- Rb2NaInI2Cl2 in P2/m: LDA (remark: doubtful: the cell and its end members may not have kept one structure) ΔH_mix relative to Rb2NaInI4 (P2/m) and Rb2NaInCl4 (P2/m) 48.73 meV atom⁻¹
- Rb2NaInI3Cl in Pm: PBEsol (remark: doubtful: the cell and its end members may not have kept one structure) ΔH_mix relative to Rb2NaInI4 (P2/m) and Rb2NaInCl4 (P2/m) 17.39 meV atom⁻¹